Computed values

With PET-MAD-S 1.6+D3(BJ) (machine-learned potential), we obtain for SrCuInSe₃ in P2₁/m a minimum optical phonon frequency ω_min at the Γ point (imaginary modes negative) of 44.56 cm-1.

With vdW-DF, we obtain for a (001) film of Nb2W (about 10 Å thick, with Ta for the outermost Nb) a density of states N(E) averaged over approximately EF ± 0.2 eV of 1.135 states/eV per atom.

With SevenNet-l3i5 (machine-learned potential), we obtain for the Mg_Ca defect (site 3 of 3) in SrCa₃Cu₄ in P3m1 (1 in 12) a substitution energy E_sub of 0.68 eV.

Calculations on Ag₂HgSiOTe₂Se in Cm with BEEF-vdW (remark: doubtful: it includes the strain energy of another functional's geometry) yield a formation energy from the elements of -0.36 eV/atom.

With HSEsol, we obtain for MgPd₅Al₄ in P4/mmm a density of states N(E) averaged over approximately EF ± 0.2 eV of 0.295 states/eV per atom.

Calculations on the (110) surface plane of Ge₂SnTe₄ in C2/m (15.5 Å film) with PBEsol yield a density of states N(E) averaged over approximately EF ± 0.2 eV of 0.350 states/eV per atom.

Calculations on the (112̄0) surface plane of HfZrB₄ in P6/mmm (9.4 Å film) with BEEF-vdW yield a density of states N(E) averaged over approximately EF ± 0.2 eV of 0.458 states/eV per atom.

With MACE-MPA-0+D3(BJ) (machine-learned potential), we obtain for W₂S₃Te in P2/m a VRH shear modulus G of 32.55 GPa, an isotropic Young's modulus in the Voigt–Reuss–Hill (VRH) scheme of 84.38 GPa, a maximum zone-centre vibrational frequency of the computational cell of 421.1 cm-1 and a Poisson's ratio (Voigt–Reuss–Hill average) of 0.296.